Computed values

## amorphous In-Zn oxide (In:Zn = 1:1), O atom (bonded to 2 In and 2 Zn; 3.62 Å from the defect) at an O vacancy with one H 2.0 Å away (charge -1; as H on metal; the missing O was bonded to 3 In and 1 Zn; the metals nearest to the vacant site are Zn at 1.5 Å, In at 2.0 Å, In at 2.3 Å, In at 2.8 Å and In at 3.0 Å)
r2SCAN results
remark: not checked against measurements; a learned potential made the glass; it may ionize in a larger cell; metals trap two of the electrons, and in HSE06 such forms are almost never as stable as charge +1; without the cell's charged background, about 0.2 eV higher per unit of positive charge; with the core hole its sign may differ
initial-state chemical shift of the O 1s binding energy from its mean in the defect-free film: -0.35 eV
initial-state ΔBE(O 1s) vs. the same atom without the defect: 0.04 eV

## InP (F-43m) with Ca on 6.25% of the In sites (1.2×10²¹ cm⁻³), periodic array of neutral dopants, at the undoped r2SCAN+rVV10 lattice, no spin-orbit coupling
TASK on r2SCAN geometries results
remark: the same calculation in HSE06 missed its lab check
Burstein–Moss shift ΔE_BM (undoped host, rigid bands, same hole concentration): 0.502 eV
optical effective mass of the undoped host at the same hole concentration in the rigid-band approximation: 0.520 m_0
unscreened plasma energy of the undoped host in the rigid-band approximation at the same hole concentration: 1.80 eV

## silicon-doped AlP (F-43m) with a dopant concentration of 3.8×10²⁰ atoms/cm³ (1.56% of the aluminum replaced), neutral dopants arranged periodically, fixed undoped r2SCAN cell, without spin-orbit interaction
LAK on r2SCAN geometries results
remark: not checked against measurements
Fermi level position with respect to the conduction band edge (E_F − E_c): 0.195 eV

## diffusion of the interstitial N along the coincidence interface of Si-terminated NiSi2(111) with Ta-terminated WC-type TaN(0001), matched at 7:12 surface cells, rotated by 10.9°, TaN strained by -1% and -1%
RPBE results
remark: the same calculation in r2SCAN missed its lab check; an idealized interface
activation energy for migration along [1̄01]: 1.71 eV
activation energy for migration along [12̄1]: 1.71 eV
migration barrier along the easiest direction, referenced to bulk: 1.39 eV
migration barrier in the easiest direction minus the bulk's, plus the segregation energy: -0.76 eV

## first transition state in the aqueous cleavage of the Si-N bond of Si(NH₂)₂F-N(SiH₃)₂ (a cluster model of silicon nitride) by OH⁻ with N(CH₃)₄⁺, 3 further explicit waters, etchant at 1 mol/L, its parts already together, associative path; at this point: Si-O forms and H transfer
B3LYP-D4/C-PCM results
Si-N bond distance (bond to the leaving group): 1.741 Å
imag. freq. (abs. value): 86 cm⁻¹
Si-O distance (forming bond): 2.468 Å
angle between the forming bond and the leaving-group bond: 84 °

## monoclinic HfO₂ (P2₁/c), complex formed by a Ca-on-Hf substitution and a W-on-Hf substitution, charge -1, spin 1/2, about C1 symmetry, nucleus: Ca with 7 O at 2.20 to 2.41 Å, part of the defect, 3.28 Å from the atom with the most spin
PBEsol on HSE06 geometries results
remark: the isotropic part lacks core polarization
isotropic hyperfine coupling constant a_iso of ⁴³Ca: -2.51 MHz
anisotropic ⁴³Ca hyperfine constant b (A∥ = a + 2b): -0.30 MHz

## wurtzite GaN (P6₃mc), complex formed by an Al-on-Ga substitution and a Zn-on-Ga substitution, charge 0, spin 1/2, about C1 symmetry, nucleus: N with 3 Ga at 1.95 Å and 1 Zn at 2.24 Å, with the most spin
r2SCAN on HSE06 geometries results
¹⁴N NQCC: 2.10 MHz
Voronoi spin population of the atom: 0.389 electrons

## H/Si(001)-(2×1) surface, reaction CH3(g) + H* → CH4(g) (abstraction by a radical) at a surface Si atom, simulation box cross-sectional area: 2.36 nm2
transition-state theory on HSE06-D3(BJ)//r2SCAN+rVV10 results
remark: r2SCAN+rVV10 missed its lab check on barriers
log10(r/s⁻¹) per free site from the gas at 1 Torr and 400 °C: 4.6
log10(r/s⁻¹) per free site from the gas at 1 Torr and 600 °C: 4.7
log10(r/s⁻¹) per free site from the gas at 1 Torr and 800 °C: 4.8
log10(r/s⁻¹) per free site from the gas at 1 Torr and 1000 °C: 4.9